First-principles data

Calculations on Pt2Ni3CuAl6 (Amm2) with DFT-PBEsol yield a cell parameter a of 2.957 Å, a b-axis length of 5.941 Å and a unit-cell parameter c of 17.48 Å.
Calculations on the point defect P_Sb (site 1 of 3) in Ga2AlSb3 (Cc) (16.7% P doping) with DFT-r2SCAN yield a cell parameter a of 7.384 Å, a b-axis length of 12.79 Å, a unit-cell parameter c of 7.382 Å, an average distance from the dopant site to its 4 nearest neighbors of 2.417 Å and a ΔV/V (per-atom volumes) of -5.778 %.
With DFT-r2SCAN, we obtain for the point defect Ni_Ir in YIrAl4Si2 (P4/mmm) (1 out of 4) a cell parameter a of 4.152 Å, a unit-cell parameter c of 8.099 Å, an average distance from the dopant site to its 8 nearest neighbors of 2.425 Å and a ΔV/V (per-atom volumes) of -1.196 %.
With DFT-r2SCAN, we obtain for the point defect H_O (site 2 of 4) in SrCaRu2O6 (Amm2) (1 out of 18) a cell parameter a of 7.279 Å, a b-axis length of 3.185 Å, a unit-cell parameter c of 9.920 Å, an average distance from the dopant site to its 2 nearest neighbors of 1.839 Å and a ΔV/V (per-atom volumes) of -0.441 %.
With DFT-r2SCAN, we obtain for Ca3Ir4Si4 (I-42m) a cell parameter a of 7.424 Å and a unit-cell parameter c of 7.417 Å.
Calculations on LaYNiCu (F-43m) with DFT-r2SCAN yield a cell parameter a of 7.015 Å, a volumetric mass density of 6.736 g/cm^3, a ⟨d_NN⟩ of 3.038 Å and a shortest interatomic distance of 3.038 Å.
With DFT-HSE06, we obtain for Fr2RbSb (P6_3/mmc) a cell parameter a of 6.487 Å, a unit-cell parameter c of 12.27 Å, a volumetric mass density of 4.854 g/cm^3, a ⟨d_NN⟩ of 3.912 Å and a shortest interatomic distance of 3.745 Å.
Calculations on Pt3Cu4 (R3) with DFT-r2SCAN yield a cell parameter a of 7.018 Å and a unit-cell parameter c of 6.564 Å.
With DFT-r2SCAN, we obtain for Ag2HgGeSe3Te (Cm) a cell parameter a of 8.636 Å, a b-axis length of 8.442 Å and a unit-cell parameter c of 7.420 Å.
With DFT-PBEsol, we obtain for As substituting for Ge in GeSi7 (R-3m) (under +0.8% of biaxial strain in the (0001) plane ({111} on the underlying cubic axes), 1 in 4) a cell parameter a of 4.953 Å, a unit-cell parameter c of 24.84 Å, an average distance from the dopant site to its 6 nearest neighbors of 2.572 Å and a ΔV/V (per-atom volumes) of 0.159 %.
With r²SCAN+D3(BJ), we obtain for the point defect N_Se (site 1 of 2) in Pt3S2Se2Te2 (P3m1) (1 out of 8) a cell parameter a of 3.755 Å, a unit-cell parameter c of 15.34 Å, an average distance from the dopant site to its 3 nearest neighbors of 2.218 Å and a ΔV/V (per-atom volumes) of -2.168 %.
With DFT-r2SCAN, we obtain for the point defect Hf_Sb in SbAlTe3 (P-1) (1 out of 6) a cell parameter a of 4.110 Å, a b-axis length of 8.180 Å, a unit-cell parameter c of 10.89 Å, an average distance from the dopant site to its 6 nearest neighbors of 2.919 Å and a ΔV/V (per-atom volumes) of -1.083 %.
With DFT-r2SCAN, we obtain for the point defect Cl_O (next to 2 Ir and 1 Ru) in RuIrO4 (Cmmm) (1 out of 16) a cell parameter a of 6.552 Å, a b-axis length of 6.335 Å, a unit-cell parameter c of 3.164 Å, an average distance from the dopant site to its 3 nearest neighbors of 2.197 Å and a ΔV/V (per-atom volumes) of 4.229 %.
Calculations on the point defect Si_In (site 2 of 4) in In4GaAlSb6 (C2) (1 out of 12) with DFT-r2SCAN yield a cell parameter a of 8.105 Å, a b-axis length of 24.23 Å, a unit-cell parameter c of 3.180 Å, an average distance from the dopant site to its 6 nearest neighbors of 2.889 Å and a ΔV/V (per-atom volumes) of -1.106 %.
Calculations on Rb2AuBi (Cmcm) with DFT-HSE06 yield a cell parameter a of 11.25 Å, a b-axis length of 8.086 Å and a unit-cell parameter c of 7.120 Å.
Calculations on the point defect Ta_Ir in IrAl3 (P6_3/mmc) (5.56% Ta doping) with DFT-r2SCAN yield a cell parameter a of 4.280 Å, a unit-cell parameter c of 7.791 Å, an average distance from the dopant site to its 11 nearest neighbors of 2.663 Å and a ΔV/V (per-atom volumes) of 1.042 %.
With DFT-r2SCAN, we obtain for the point defect B_Si in cubic CaSiO3 perovskite (1 out of 8) (remark: doubtful: the cell's symmetry or starting geometry may have kept it from a lower structure) a cell parameter a of 3.559 Å, an average distance from the dopant site to its 6 nearest neighbors of 1.763 Å and a ΔV/V (per-atom volumes) of -1.037 %.
Calculations on the point defect Si_Al in YPt4Ga2Al (R-3m) (1 out of 4) with DFT-r2SCAN yield a cell parameter a of 4.260 Å, a unit-cell parameter c of 25.75 Å, an average distance from the dopant site to its 8 nearest neighbors of 2.511 Å and a ΔV/V (per-atom volumes) of -0.103 %.
With DFT-r2SCAN, we obtain for the point defect Si_Sb (site 3 of 7) in In2Ga5Sb7 (Cm) (1 out of 21) a cell parameter a of 7.614 Å, a b-axis length of 4.398 Å, a unit-cell parameter c of 25.34 Å, an average distance from the dopant site to its 4 nearest neighbors of 2.554 Å and a ΔV/V (per-atom volumes) of -1.711 %.
Calculations on the point defect Ta_Cr in MAX-phase Cr2AlC (1 out of 16) with DFT-r2SCAN (remark: doubtful) yield a cell parameter a of 2.866 Å, a unit-cell parameter c of 12.83 Å, an average distance from the dopant site to its 3 nearest neighbors of 2.098 Å and a ΔV/V (per-atom volumes) of 4.771 %.
Calculations on substitutional Lu on the Sb site in Sb2Se2Te (R-3m) (1 in 14) with r²SCAN+D3(BJ) yield a cell parameter a of 4.116 Å, an average distance from the dopant site to its 6 nearest neighbors of 2.919 Å and a ΔV/V (per-atom volumes) of 0.473 %.
With DFT-r2SCAN, we obtain for the point defect Ir_Ru in Ru2NiAg (Cmmm) (1 out of 18) a cell parameter a of 5.148 Å, a b-axis length of 8.076 Å, a unit-cell parameter c of 2.637 Å, an average distance from the dopant site to its 12 nearest neighbors of 2.706 Å and a ΔV/V (per-atom volumes) of 0.191 %.
With DFT-r2SCAN, we obtain for Ga6AlSb7 (Imm2) a cell parameter a of 4.346 Å, a b-axis length of 30.37 Å and a unit-cell parameter c of 6.134 Å.
With DFT-HSE06, we obtain for Ni substituting for Zn in Cu2ZnSiS4 (Pmn21) (1 in 4) a cell parameter a of 7.325 Å, a b-axis length of 6.454 Å, a unit-cell parameter c of 6.176 Å, an average distance from the dopant site to its 4 nearest neighbors of 2.329 Å and a ΔV/V (per-atom volumes) of -0.419 %.